Calculated properties

With r2SCAN+U, we obtain for Fe(NH3)2PO4 (Pnma) a formation energy from the elements of -1.21 eV atom⁻¹.
Calculations on Zr2TiPt9 (P4/mmm) with r²SCAN yield a formation energy from the elements of -1.04 eV atom⁻¹.
Calculations on C2H2N6 (P21/c) with r2SCAN+rVV10 yield a formation energy from the elements of 0.28 eV atom⁻¹.
With r2SCAN+U, we obtain for Ca2NiPtO6 (C2/m) a formation energy from the elements of -1.80 eV atom⁻¹.
Calculations on YNi3Be2 (P6/mmm) with r²SCAN yield a formation energy from the elements of -0.45 eV atom⁻¹.
Calculations on Rb2MnCr2Se6 (C2/m) with r2SCAN+rVV10 yield a formation energy from the elements of -1.02 eV atom⁻¹.
With r²SCAN, we obtain for Y2Ag5F12 (C2/m) a formation energy from the elements of -2.47 eV atom⁻¹.
With r²SCAN, we obtain for copper metaphosphate (C2/c) a formation energy from the elements of -1.96 eV atom⁻¹.
With r²SCAN, we obtain for TiTaNbW (F-43m) a formation energy from the elements of 0.00 eV atom⁻¹.
Calculations on BaIn2Sn6 (Immm) with r²SCAN yield a formation energy from the elements of -0.10 eV atom⁻¹.
Calculations on LaPtAl4Ge2 (R-3m) with r²SCAN yield a formation energy from the elements of -0.77 eV atom⁻¹.
With r²SCAN, we obtain for CaTiTaIr2 (I-4m2) a formation energy from the elements of -0.71 eV atom⁻¹.